First-principles data

Q: What does r²SCAN+rVV10 give for (0001)-oriented wurtzite Zn0.67Mg0.33O between short-circuited aluminum-terminated RhAl(001) electrodes (8 cation planes thick, ordered alloy with zigzag chains of the rarer cation, CsCl-type RhAl strained to fit the film, single domain, at the interface that the polarization points away from) (remark: not checked against measurements; the electrode is strained by up to 5.8%; an interface reacted)?
A: The areal density of contacts from the film's Mg to the electrode's Al is 6.1 per nm², the shortest length of contacts from the film's Mg to the electrode's Al is 3.01 Å and the mean length of contacts from the film's Mg to the electrode's Al is 3.06 Å.